Computed values

2H-MoSe2, I-for-Se substitution by DD-RSH-CAM (remark: not converged with the cell's size; this method missed its lab check on levels) => PL band width W(300 K) for hole capture by the 0 state 0.19 eV
ordered Mg0.5Zn0.5O in Pmc21, Ir-for-Zn substitution, alloy with ordered site occupancies by DD-RSH-CAM => emission bandwidth at 300 K for electron capture by a center of charge +2 0.82 eV
luzonite Ga3AlAs4 in P-43m, P on Al's site, an ordered alloy by HSE06 (remark: a charge may not be stable) => emission bandwidth at 300 K for electron capture by a center of charge +2 0.24 eV
ordered In0.25Al0.75P in P-43m, Bi-for-Al substitution, alloy with ordered site occupancies by DD-RSH-CAM => PL band width W(300 K) for hole capture by the 0 state 0.24 eV
rhombohedral LaAlO3 in R-3c, interstitial Zn by HSE06 (remark: a lower state may be missing; this method missed its lab check on levels) => PL band width W(300 K) for hole capture by the +1 state 0.60 eV
alpha-quartz GeO2, Be-for-Ge substitution by DD-RSH-CAM => emission bandwidth at 300 K for electron capture by a center of charge 0 0.83 eV
rhombohedral BaTiO3, Er-for-Ba substitution by DD-RSH-CAM (remark: this method missed its lab check on levels) => PL band width W(300 K) for hole capture by the 0 state 0.76 eV
GaAl7N8 in Cm, Pt on Ga's site, an ordered alloy by DD-RSH-CAM => PL band width W(300 K) for hole capture by the -1 state 0.53 eV